| formula | symmetry | case | functional | remark | result |
|---|---|---|---|---|---|
| Cu<sub>5</sub>Rh<sub>4</sub> | I4/mmm, #139 | Al at the Cu position (next to 4 Cu and 8 Rh), 1 in every 15 substituted | HSE | - | density of states within about 0.4 eV of the Fermi energy 0.632 states/eV per atom |
| AgBa<sub>2</sub>Cu<sub>3</sub>O<sub>4</sub> | C2/m, #12 | - | GGA-PBEsol | - | V/N 16.6 Å3/atom |
| Fe<sub>3</sub>NPt | R-3m, #166 | P at the N position, 1 in every 7 substituted | OFR2 | - | density of states within about 0.4 eV of the Fermi energy 0.787 states/eV per atom; spin polarization around the Fermi energy -63.32 %; total spin magnetic moment of the cell 57.56 Bohr magnetons; highest spin moment of any atom 2.661 Bohr magnetons |
| As<sub>2</sub>CoLa | P4/nmm, #129 | neutral La vacancy defect, supercell size: 32 atoms, reference: pure elements | GGA-PBEsol | - | defect formation enthalpy ΔH<sub>f</sub> 4.31 eV |
| InPd<sub>7</sub> | Fm-3m, #225 | Pb at the In position, 1 in every 4 substituted | DFT-LDA | - | density of states within about 0.4 eV of the Fermi energy 1.142 states/eV per atom |
| MgAgCuIn | F-43m | - | HSE | - | density of states within about 0.4 eV of the Fermi energy 0.182 states/eV per atom |
| GaIn<sub>2</sub>Se<sub>3</sub> | C2/m, #12 | Si at the Ga position, 1 in every 6 substituted | r²SCAN+D3(BJ) | - | lattice constant a 11.33 Å; b-axis length 3.990 Å; unit-cell parameter c 14.47 Å; average nearest-neighbor distance at the 4-coordinate dopant site 2.478 Å; atomic volume change ΔΩ/Ω<sub>0</sub> -1.495 % |
| Ga<sub>2</sub>Mn<sub>2</sub>Si | P-3m1, #164 | - | GGA-PBEsol | - | net magnetic moment μ 0.70 μ_B/atom |
| B1 neptunium monotelluride | - | - | GGA-PBEsol | - | V/N 28.4 Å3/atom |
| GaSb<sub>2</sub>Ti<sub>3</sub>Zr<sub>3</sub> | P-62m, #189 | Pb at the Sb position, 1 in every 6 substituted | DFT-LDA | doubtful: it includes the strain energy of another functional's geometry | substitution energy 1.42 eV |
| AuSeTl | C2/m, #12 | - | r²SCAN | - | lattice constant a 10.74 Å; b-axis length 6.728 Å; unit-cell parameter c 5.559 Å |
| fergusonite LuNbO4 | C2/c | Dy substituting for Lu, 25% Dy | HSE | doubtful | theoretical largest energy gap near the Fermi level 5.136 eV |
| As<sub>4</sub>Nb<sub>5</sub>Pd<sub>4</sub> | - | (110)-cut slab, slab thickness of about 7 Å | GGA-PBEsol | - | work function 4.26 eV |
| AlGaN<sub>5</sub>Sc<sub>3</sub> | Imm2, #44 | (0 1 0) facet, slab thickness = 8.8 Å | r²SCAN+D3(BJ)-ATM | - | E<sub>surf</sub> 1.34 J m-2 |
| Al<sub>8</sub>Cr | I4/mmm, #139 | (0 0 1) facet, slab thickness = 5.9 Å | PBEsol+DMFT | - | largest paramagnetic-state d-shell local moment at long times 4.053 Bohr magnetons; largest instantaneous d-electron local moment 4.183 Bohr magnetons |
| ordered Sn<sub>0.5</sub>Si<sub>0.5</sub>O<sub>2</sub> | I4<sub>1</sub>md, #109 | - | GGA-PBEsol | - | static ε<sub>r</sub> 47.0 |
| cubic Mn<sub>2</sub>RuSn | F-43m, #216 | Ga at the Sn position, 1 in every 8 substituted | r²SCAN | doubtful: the run may have ended in a false, metastable or unconverged electronic or spin state | lattice constant a 6.280 Å; average nearest-neighbor distance at the 8-coordinate dopant site 2.633 Å; atomic volume change ΔΩ/Ω<sub>0</sub> -1.410 % |
| MoCuAl4 | P4/mmm | V substituting for Mo, 1 in 4 | HSE03 | doubtful | total spin magnetic moment of the cell 0.477 Bohr magnetons |
| CuIr<sub>2</sub>Nb | I4/mmm, #139 | - | GGA-PBEsol | - | formation energy per atom -0.36 eV atom⁻¹ |
| tau4-Al<sub>3</sub>FeSi<sub>2</sub> | Pbcn, #60 | Co at the Fe position, 1 in every 4 substituted | HSE | - | substitution energy -0.82 eV |
| Zn2NI | Pnma | - | HSE | - | theoretical band gap E<sub>g</sub> 2.86 eV |
| ordered HgS<sub>0.5</sub>Se<sub>0.5</sub> | I-42d, #122 | (1 1 0) facet, slab thickness = 8.5 Å | HISS | - | theoretical band gap E<sub>g</sub> 1.68 eV |
| CSe<sub>5</sub>Y<sub>6</sub> | C2/m, #12 | (0 1 0) facet, slab thickness = 17.8 Å | DFT-LDA | - | work function 2.97 eV |
| InMg<sub>2</sub>Ni<sub>3</sub> | P6<sub>3</sub>/mmc, #194 | (10-10) facet, slab thickness = 8.8 Å | HSE12s | doubtful: it includes the strain energy of another functional's geometry | E<sub>surf</sub> 1.28 J m-2 |
| stannite Cu2HgSiTe4 | I-42m | (100) surface, 9.1 Å film | HSE12 | - | theoretical E<sub>g</sub>^dir 0.650 eV |
| Al<sub>3</sub>MoTi<sub>2</sub> | - | (100)-cut slab, ~8 Å thick, indexed on the ordered crystal's axes | TM | - | density of states within about 0.2 eV of the Fermi energy 0.588 states/eV per atom |
| AgCuGa<sub>4</sub> | P4/mmm, #123 | - | GGA-PBEsol | - | formation energy per atom -0.05 eV atom⁻¹ |
| BiNa<sub>2</sub>Rb | Pmmn, #59 | (0 1 0) facet, slab thickness = 10.8 Å | OFR2 | - | CBM depth below vacuum 2.44 eV |
| Ni<sub>2</sub>P<sub>2</sub>Ta | P-3m1, #164 | - | GGA-PBEsol | - | V/N 13.2 Å3/atom |
| Rh6CuAl5 | Cmmm | (010) surface, 12.6 Å film | SOGGA | doubtful: it includes the strain energy of another functional's geometry | E<sub>surf</sub> 2.49 J m-2 |
| NbO<sub>10</sub>V<sub>3</sub> | Pm, #6 | - | DFT-LDA | doubtful: it includes the strain energy of another functional's geometry | formation energy per atom -2.58 eV atom⁻¹ |
| akimotoite (magnesium metasilicate) | - | Rh at the Mg position, 1 in every 14 substituted | HSE | doubtful: it includes the strain energy of another functional's geometry | substitution energy 5.92 eV |